Simulation summary

gaseous nPrCOOH, name: butyric acid
functional: binary-encounter-Bethe (BEB) theory on Hartree-Fock orbitals with an ωB97M-V threshold
remark: not checked against measurements
electron energy at the peak of the ionisation cross section: 86 eV

pristine (101) face of TiO2 in the anatase structure, ordered monolayer of the carboxylic acid C12H24O2 (R-COOH → RCOO* + H*, R = undecyl, H* on a surface anion), 5.17 molecules per nm², 2 per cell
functional: r²SCAN+rVV10 on rev-vdW-DF2 geometries
remark: not checked against measurements
SAM formation energy per molecule vs the unfunctionalized surface and gas-phase precursor (negative if exothermic): -2.23 eV

Ru substitution for Si at the Σ11 (113)[1-10] symmetric tilt GB in fluorite CoSi2, one solute atom per 0.94 nm²
functional: r²SCAN
remark: not checked against measurements; the host has moments that may be an artifact; the fracture surfaces are metastable
change in ideal work of separation per segregant atom, Rice-Wang thermodynamic model, segregant at its most favourable site on either fracture surface (negative if embrittling): -0.49 eV
change in work of separation per unit area (solute at its most stable site on either fracture surface): -0.08 J/m2
free-surface segregation energy ΔE_seg^FS in CoSi2, relative to the solute on a substitutional bulk site, for the most stable site on either fracture surface (negative = segregation favored): -1.49 eV

Nb_Si substitution in the Mo(110)/amorphous SiO2/Mo(110) sandwich containing 1.8 extra O per nm², 2.6 Å from the electrode's outer plane at interface 1, at a site bonded to 4 O, 8.9×10¹³ per cm²
functional: HSE06
remark: one site in one model; includes a wider rearrangement of the stack; a hybrid's energy for a metal is a doubtful reference; not checked against measurements
formation energy at the electrode's Fermi level (against bcc Nb and Si): 0.24 eV